argon–iron neutral-atom pair in isolation, lowest-lying state found, central collision (b = 0), energy in the centre-of-mass frame by scalar-relativistic Hartree-Fock (remark: not checked against measurements) => distance of closest approach (at 1 eV) 2.476 Å, distance of closest approach (at 3 eV) 1.985 Å, distance of closest approach (at 10 eV) 1.583 Å, distance of closest approach (at 30 eV) 1.261 Å, distance of closest approach (at 100 eV) 0.926 Å, distance of closest approach (at 300 eV) 0.698 Å
palladium–xenon neutral-atom pair in isolation, lowest-lying state found, central collision (b = 0), energy in the centre-of-mass frame by scalar-relativistic ωB97M-V (remark: not checked against measurements) => distance of closest approach (at 1000 eV) 0.725 Å, distance of closest approach (at 3000 eV) 0.523 Å